DFT results

formula; theory; remark; result
tetragonal Ni3P (110)/rutile-type RuO2 (110); r2SCAN+rVV10; -; "W_sep 1.61 J m-2; shortest distance across the interface 1.69 Å; contact potential -0.61 eV"
Pm-3m TmIn3(110) on Fm-3m K2Pt(110); r2SCAN+rVV10; this method failed a lab check: work of separation; W_sep 1.33 J m-2
cubic GeTe (111)/orthorhombic Ag2BaSnSe4 (010); r2SCAN+rVV10; -; "W_sep 0.38 J m-2; shortest distance across the interface 2.76 Å; dipole potential step across the interface 0.01 eV"
tetragonal InGaSb2 (100) [zincblende (110)]/orthorhombic Rb2S5 (001); r2SCAN+rVV10; -; "W_sep 0.28 J m-2; shortest distance across the interface 2.80 Å; dipole potential step across the interface 1.31 eV"
orthorhombic InGaN2 (010) [wurtzite (10-10)]/trigonal Tm2O2S (0001); r2SCAN+rVV10; -; "W_sep 1.35 J m-2; shortest distance across the interface 2.24 Å; dipole potential step across the interface 0.37 eV"
tetragonal TaP (101)/monoclinic B4C (010); r2SCAN+rVV10; this method failed a lab check: work of separation; W_sep 3.30 J m-2
face-centered cubic Pb (100)/cubic V3Ge (100); r2SCAN+rVV10; -; "W_sep 2.24 J m-2; shortest distance across the interface 2.78 Å; contact potential 0.06 eV"
tetragonal AlInAs2 (112) [zincblende (110)]/rhombohedral MoS2 (0001); r2SCAN+rVV10; -; "W_sep 0.25 J m-2; shortest distance across the interface 3.18 Å; dipole potential step across the interface -0.11 eV"
Be (0001) on a MoSi2 (110) (molybdenum disilicide structure) substrate; r2SCAN+rVV10; -; "W_sep 2.88 J m-2; work of adhesion (capped at twice the metal surface energy) 2.88 J m-2; interfacial distance 2.01 Å"
rhombohedral MoS2 (0001)/cubic InAs (111)A; r2SCAN+rVV10; -; "W_sep 0.36 J m-2; shortest distance across the interface 3.20 Å; dipole potential step across the interface 0.51 eV"
trigonal La2O2Se (01-11)/monoclinic Ba3P14 (10-1); r2SCAN+rVV10; -; "W_sep 0.36 J m-2; shortest distance across the interface 3.09 Å; dipole potential step across the interface -0.33 eV"
cubic ZrO2 (111)/trigonal La2O2S (0001); r2SCAN+rVV10; -; "W_sep 0.95 J m-2; shortest distance across the interface 2.06 Å; dipole potential step across the interface 1.13 eV"
In (101) on a MgF2 (110) (rutile structure) substrate; r2SCAN+rVV10; this method failed a lab check: a work of adhesion's change between two substrates; "W_sep 0.40 J m-2; work of adhesion (capped at twice the metal surface energy) 0.40 J m-2; Young contact angle θ_Y 103 degrees"
hexagonal Zr (10-11)/cubic SrMg (110); r2SCAN+rVV10; -; "W_sep 1.88 J m-2; shortest distance across the interface 3.04 Å; contact potential 0.76 eV"
P-6m2 WC(10-10) on Pm-3m SrTiO3(110); r2SCAN+rVV10; this method failed a lab check: work of separation; W_sep 1.20 J m-2
Rh(111) on TaN-ended Ta2N(10−11) (ε-Fe2N structure); r2SCAN+rVV10; this method failed its lab check; "W_sep 3.80 J m-2; work of adhesion (capped at twice the metal surface energy) 3.80 J m-2; Young contact angle θ_Y 65 degrees"
chalcopyrite MgGeP2 (110)/tetragonal ZnSiAs2 (110), lattice match 2; r2SCAN+rVV10; -; "W_sep 1.15 J m-2; minimum film–substrate interatomic distance 2.23 Å; potential energy step across the interfacial dipole layer -0.15 eV"
P63/mmc ScTe(10-10) on P-1 HfZrO4(110) [baddeleyite (110)]; r2SCAN+rVV10; this method failed a lab check: work of separation; W_sep 0.69 J m-2
cubic antiperovskite Sr3BiN (110)/orthorhombic perovskite GdGaO3 (100); r2SCAN+rVV10; -; "W_sep 1.03 J m-2; shortest distance across the interface 2.52 Å; dipole potential step across the interface -0.86 eV"
Pd(111) on Hf-ended SrHfO3(010) (orthorhombic perovskite structure); r2SCAN+rVV10; this method failed a lab check: a work of adhesion's change between two substrates; "W_sep 1.50 J m-2; work of adhesion (capped at twice the metal surface energy) 1.50 J m-2; Young contact angle θ_Y 102 degrees"
P63/mmc Zn(0001) on R-3m As(0001); r2SCAN+rVV10; -; "W_sep 0.61 J m-2; shortest distance across the interface 2.59 Å; contact potential -0.28 eV"
Pmmn CuTe(001) on Fd-3m C(100); r2SCAN+rVV10; this method failed a lab check: work of separation; W_sep 0.35 J m-2
tetragonal InGaSb2 (112) [zincblende (110)]/cubic InAs (110), lattice match 2; r2SCAN+rVV10; -; "W_sep 1.29 J m-2; minimum film–substrate interatomic distance 2.47 Å; potential energy step across the interfacial dipole layer -0.08 eV"
Fm-3m CoSi2(111) on R-3 ZnTiO3(0001); r2SCAN+rVV10; this method failed a lab check: work of separation; W_sep 1.16 J m-2